Formula; Space group; System; Theory; Result
cubic Co2GaGe; #225; +4.5% biaxial strain in the (001) plane, other dimensions held; MACE-MPA-0 (machine-learned potential); "E_strained − E_unstrained 47.32 meV per atom; direction-averaged in-plane stress σip (positive for tension) 11.99 GPa"
monoclinic discandium trisulfide; #12; -0.75% uniaxial strain along [010]; LDA; "E_strained − E_unstrained 0.435 meV per atom; uniaxial stress (tension positive) -0.941 GPa"
rhombohedral ClH6IO2; #160; -3% biaxial strain in the (0001) plane, other dimensions held; rVV10; "E_strained − E_unstrained 3.861 meV per atom; direction-averaged in-plane stress σip (positive for tension) -1.600 GPa"
wurtzite CdS; P63mc; +1.5% shear strain between [0001] and [1-100]; PET-OMat-S+D3(BJ) (machine-learned potential); "E_strained − E_unstrained 0.224 meV per atom; shearing stress 0.203 GPa"
monoclinic dibismuth tetroxide; #15; +2% uniaxial strain along [001]; r²SCAN; "E_strained − E_unstrained 1.607 meV per atom; uniaxial stress (tension positive) 1.669 GPa"
AlBP2; Pmn21; +2.4% uniaxial strain along [001]; PBEsol; "E_strained − E_unstrained 5.618 meV per atom; uniaxial stress (tension positive) 4.838 GPa"
β-cristobalite silicon(IV) oxide; #122; +1% uniaxial strain along [110]; r²SCAN; "E_strained − E_unstrained 0.099 meV per atom; uniaxial stress (tension positive) 0.505 GPa"
AcHgO6I; P312; -3% biaxial strain in the (0001) plane; r2SCAN+D3(BJ); "E_strained − E_unstrained 19.12 meV per atom; direction-averaged in-plane stress σip (positive for tension) -6.578 GPa"
Mg2Cd3S4Se; Imm2; +1.5% biaxial strain in the (001) plane; r²SCAN; "E_strained − E_unstrained 1.619 meV per atom; direction-averaged in-plane stress σip (positive for tension) 0.679 GPa"
magnesium monoxide; -; +2.25% uniaxial strain along [111], other dimensions held; WC; "E_strained − E_unstrained 5.035 meV per atom; uniaxial stress (tension positive) 7.637 GPa"
orthorhombic GeHfMo; #62; +1% biaxial strain in the (010) plane, other dimensions held; SevenNet-0 (machine-learned potential); "E_strained − E_unstrained 4.082 meV per atom; direction-averaged in-plane stress σip (positive for tension) 3.667 GPa"
trigonal BGaP2; #156; +2% uniaxial strain along [1-100], other dimensions held; r²SCAN; "E_strained − E_unstrained 4.176 meV per atom; uniaxial stress (tension positive) 4.250 GPa"
trigonal HgMg3Se3Te; #156; +1.2% biaxial strain in the (11-20) plane; PBEsol+D3; "E_strained − E_unstrained 1.773 meV per atom; direction-averaged in-plane stress σip (positive for tension) 0.671 GPa"
tetragonal C2SiTi; #115; -0.5% uniaxial strain along [110]; PBEsol; "E_strained − E_unstrained 0.075 meV per atom; uniaxial stress (tension positive) -0.364 GPa"
orthorhombic ordered Ge0.25Si0.75; #59; +3% biaxial strain in the (001) plane, other dimensions held; Tersoff (force field); "E_strained − E_unstrained 22.60 meV per atom; direction-averaged in-plane stress σip (positive for tension) 5.503 GPa"
rhombohedral indium(II) sulfide; #166; -3% biaxial strain in the (0001) plane, other dimensions held; PET-OMAD-S+D3(BJ) (machine-learned potential); "E_strained − E_unstrained 16.63 meV per atom; direction-averaged in-plane stress σip (positive for tension) -3.926 GPa"